DFT results

DFT-r2SCAN run on BiAu2Ba4P (Pmmm) finished: electron effective mass m* = 0.20 m0
rVV10 run on TiSn2NbSe8 (P3m1), -3% biaxial strain in the (0001) plane, other dimensions held finished: average DOS within approximately ±0.4 eV of the Fermi level = 0.364 states/eV per atom, E_strained − E_unstrained = 19.43 meV/atom, mean in-plane normal stress in the tension-positive convention = -4.477 GPa
rVV10 run on C6H12N2S4Sn (C2/c) finished: unit cell dimension a = 8.984 Å, cell length b = 11.60 Å, cell length c = 12.16 Å, density = 1.979 g/cm³, mean NN distance = 1.302 Å, cell angle beta (conventional cell) = 108.0 deg
optB88-vdW run on CuPdSrAsSb (P4/nmm) finished: formation energy per atom = -0.6 eV atom⁻¹
DFT-r2SCAN run on IrPtGeSi (Pm) finished: formation energy per atom = -0.6 eV atom⁻¹
SCAN run on Bi2Si3Se9 (P63/m) finished: electron effective mass m* = 0.64 m0
MACE-MPA-0 (machine-learned potential) run on ordered Sc3Zr0.5Ti0.5 (Pmm2) finished: formation energy per atom = 0.0 eV atom⁻¹
DFT (LDA) run on Mo5AlTiTa (I4mm) (remark: doubtful: it includes the strain energy of another functional's geometry) finished: formation energy per atom = -0.1 eV atom⁻¹